| formula | symmetry | case | functional | remark | result |
|---|---|---|---|---|---|
| free-standing 2H-MoS2 monolayer with H at the S site | - | - | HSE | such sites, shapes and spins missed their lab check | total spin magnetization for charge state +1 0.0 μ_B; H–Mo bond length to the nearest neighbor (q = +1) 2.04 angstrom; net atomic charge of H from Bader analysis, charge state +1 -0.41 e; total spin magnetization for charge state 0 1 μ_B; H–Mo bond length to the nearest neighbor (q = 0) 1.93 angstrom; net atomic charge of H from Bader analysis, charge state 0 -0.39 e |
| anatase cell of 8 TiO2 units with 1 In and 1 Sb occupying Ti positions | - | lowest-energy configuration found, relaxed to zero stress, space group P1, parent anatase axes with a ≤ b, single domain at 0 K and constant strain | r²SCAN+rVV10 with PBEsol's Born charges and ε∞ | this method missed its lab check; the cell is polar, so this may be a frozen ferroelectric's response | average static dielectric constant 48.4; zero-frequency relative permittivity along a 56.1; b-axis static dielectric constant 65.5; static dielectric tensor component εcc 23.5 |
| amorphous 2:3:1 indium-gallium-zinc oxide | - | H atom (neighbours Ga at 1.84 Å (which has 4 O), In at 2.03 Å (4 O); nearest O at 2.48 and 2.62 Å) at an O vacancy holding one H (charge 0; as H on metal; the missing O was bonded to 1 In and 2 Ga; nearest metals In at 1.8 Å, Ga at 1.9 Å, Ga at 2.4 Å, Zn at 2.8 Å and In at 3.0 Å) | HSE06 on r²SCAN geometries | a learned potential made the glass; this form is never the stable one in HSE06 | s-orbital spin population in the atom's PAW sphere 0.073 electrons |
| InGaZnO4 | P2/m | Zn on Ga's site next to Zn on Ga's site, Ga and Zn ordered in rows, charge -1, spin 1/2, about Cs symmetry, nucleus: Ga with 5 O at 1.88 to 2.03 Å, 4.0 Å from the atom with the most spin, mean of 2 alike | r²SCAN on HSE06 geometries | - | ⁶⁹Ga quadrupolar coupling constant CQ -3.36 MHz; atomic spin population (Voronoi partitioning) 0.000 electrons |
| polar orthorhombic (Pca21) ZrO2 with Ba on 3.12% of the cation sites and compensating vacancies on 1.56% of the O sites | - | clamped to the polar phase's (111) plane at -1% biaxial strain, in its own lowest orientation, one quasi-random Zr31BaO63 cell | GGA-PBEsol | not checked against measurements | smallest of the three pseudocubic lattice parameters 5.034 angstrom; intermediate pseudo-cubic cell parameter 5.077 angstrom; maximum pseudocubic lattice parameter 5.253 angstrom |
| an isolated pair of neutral P and Br atoms | - | lowest electronic state found, head-on collision, by centre-of-mass energy | scalar-relativistic r²SCAN | not checked against measurements | apsis of the collision at 1000 eV 0.511 angstrom; apsis of the collision at 3000 eV 0.3357 angstrom |
| aqueous Hf(OH)2F-OHf(OH)3 + H2O2 reaction (Hf–O cleaved, etchant O–O bond preserved, HfO2 cluster model) | - | microsolvated by 3 extra waters, 1 mol/L etchant, metal binds the entering ligand first | ωB97M-V/C-PCM//B3LYP-D4 | this method missed its lab check; in ωB97M-V/SMD it lies below a neighboring minimum, so is no barrier from that side; includes the metal's uptake of water; the metal may hold too few waters; forms with a further bridge, which can be much lower, were left out | ΔG‡(TS2, H transfer) measured from the separated reactants at 25 °C -125.5 kJ/mol; Gibbs energy of the fourth transition state relative to the separated reactants (Hf-O forms and H transfer, 25 °C) -97.6 kJ/mol |
| 4H-SiC (P63mc) doped with aluminum to 1.3×10²¹ cm⁻³ (2.78% of the silicon sites) | - | periodically repeated neutral dopants, h site coordinated by 4 C, r2SCAN lattice constants of the pristine host, site symmetry 3m, no SOC | TASK on r²SCAN geometries | not checked against measurements; another form is close in energy, and other methods may prefer it | valence-band shift ΔEv relative to the undoped crystal, aligned at the host cores 0.105 eV; unfolded weight at the valence band edge Ev 90 %; Al-projected weight of the valence-band edge 2.2 %; doping-induced conduction band edge shift (aligned at the host cores) 0.070 eV; retained spectral weight at the conduction band minimum (CBM) 99 %; Al character of the CBM 0.8 % |
| atomic Br adsorbed on Ir(111), with a quarter layer of O in fcc hollows (2×2) | - | surface coverage 0.98 /nm² | vdW-DF2 | not checked against measurements | binding energy to the surface (negative if bound) -2.28 eV; adsorption energy using one-half the total energy of free Br2 as the zero -1.23 eV |
| reaction SnH3Cl⁺(g) → SnH2Cl⁺(g) + H(g) | - | - | ωB97M-V//ωB97X-D3(BJ) | not checked against measurements | dissociation energy D_0 0.30 eV |
| amorphous Si3N4 with 4.3 NH2 and 4.3 NH per nm² | - | reaction N-H* + HfCpCl3 → N-Hf(C5H5)Cl2* + HCl (HfCpCl3 = trichloro(cyclopentadienyl)hafnium) at a full inhibitor layer of acetylacetone (enol) (bound by Hacac + NH2* → C5H7O2* + NH3; 3.4 per nm²), 1.16 nm² cell, gas at 10 Pa | transition-state theory on r²SCAN+rVV10 | not checked against measurements; from a constrained structure, not a true saddle; its edge-sharing tetrahedra may be unusually reactive; one patch of a glass that a learned potential made; the final products' energy is unknown; the slab has a lower form; with estimated vibrations | log10 of the net rate per site in s⁻¹ at 150 °C, ignoring competing reactions -62.8; log10 of the net rate per site in s⁻¹ at 250 °C, ignoring competing reactions -51.5; log10 of the net rate per site in s⁻¹ at 350 °C, ignoring competing reactions -43.8 |
| gas-phase dissociative ionization e⁻ + GaH2(SMe) → GaH2 + SMe⁺ + 2 e⁻ | - | - | B2GP-PLYP-D3(BJ)//ωB97X-D3(BJ) | not checked against measurements | 0 K thermochemical limit for the reaction 12.69 eV |
| the gas-phase dissociative electron attachment e⁻ + SiF3(NH3) → SiF3⁻ + NH3 | - | - | CCSD(T)//ωB97X-D3(BJ) | not checked against measurements | 0 K thermochemical limit for the reaction -1.99 eV |
| HfO2 | Pca21 | vacancy of O, on the O site with 4 Hf neighbours at a mean 2.18 Å, net spin 1 μB at charge +1 and 0 μB at charge 0, in a metastable form at charge +1 | HISS | such values missed their lab check | Franck–Condon relaxation energy in charge state +1 after a vertical transition from charge state 0 1.11 eV; Huang–Rhys factor S for relaxation in charge state +1 from the geometry of charge state 0 36; effective phonon energy at charge +1, +1/0 configuration coordinate 26 meV; Franck–Condon relaxation energy in charge state 0 after a vertical transition from charge state +1 1.09 eV; Huang–Rhys factor S for relaxation in charge state 0 from the geometry of charge state +1 34; effective phonon energy at charge 0, +1/0 configuration coordinate 26 meV |
| gas-phase reaction TaF4(NEtMe) → TaF4(NHMe) + C2H4 | - | - | PBE0-D3(BJ) | not checked against measurements | enthalpy of activation at 298 K (one step) 287.6 kJ/mol; ΔS^‡ for one step at 298 K, 1 bar 4 J/(mol K) |
| Si | - | Mg substitutional (Mg(Si)), ground-state configuration in each charge state | HSE | - | defect relaxation volume for q = 0 11.7 Å^3; slope of the defect formation energy versus biaxial strain in the (001) plane (tensile positive) for charge state 0 -90 meV/%; lowest slope of formation energy vs. tensile strain among defect orientations, uniaxial stress along [110], charge 0 -67 meV/%; strain derivative of the defect formation energy for uniaxial stress along [110] (tensile strain positive), charge state 0, maximum over defect orientations -17 meV/% |